First-principles data

LiMoO3 in Im-3, cubic | DFT-r2SCAN | total magnetic moment per atom: 0.00 Bohr magnetons per atom
Hg5O in P-3m1, trigonal | r²SCAN+rVV10 | total magnetic moment per atom: 0.00 Bohr magnetons per atom
Th2GeN2Te2 in R-3m | r²SCAN+rVV10 | total magnetic moment per atom: 0.00 Bohr magnetons per atom
NaOH in Cm, monoclinic | DFT-r2SCAN | total magnetic moment per atom: 0.00 Bohr magnetons per atom
HfSnS3 in R-3, rhombohedral | r²SCAN+rVV10 | total magnetic moment per atom: 0.00 Bohr magnetons per atom
SrCaGaSbO6 in R3, rhombohedral | DFT-r2SCAN | total magnetic moment per atom: 0.00 Bohr magnetons per atom
PbTeI6 in P312, trigonal | rev-vdW-DF2 | total magnetic moment per atom: 0.00 Bohr magnetons per atom
ZnSb2O6 in P-31m | DFT-r2SCAN | total magnetic moment per atom: 0.00 Bohr magnetons per atom
BeBrCl in Cmmm, orthorhombic | r²SCAN+rVV10 | total magnetic moment per atom: 0.00 Bohr magnetons per atom
YSeCl in Pmmn | vdW-DF-cx | total magnetic moment per atom: 0.00 Bohr magnetons per atom
KGeBrF2 in Cmcm | r²SCAN+rVV10 | total magnetic moment per atom: 0.00 Bohr magnetons per atom
ordered Na0.5Li0.5I in Pmc21, orthorhombic | r²SCAN+rVV10 | total magnetic moment per atom: 0.00 Bohr magnetons per atom
Hg2SeBr2 in I-4m2, tetragonal | HSE06+D3 | total magnetic moment per atom: 0.00 Bohr magnetons per atom
NiSi3P4 in I-42m, tetragonal | DFT-r2SCAN | total magnetic moment per atom: 0.00 Bohr magnetons per atom
Rb2SbCl2F3 in Cmc21, orthorhombic | DFT-r2SCAN | total magnetic moment per atom: 0.00 Bohr magnetons per atom
Sr2(CO3)(SeO3) in Pm, monoclinic | DFT-r2SCAN | total magnetic moment per atom: 0.00 Bohr magnetons per atom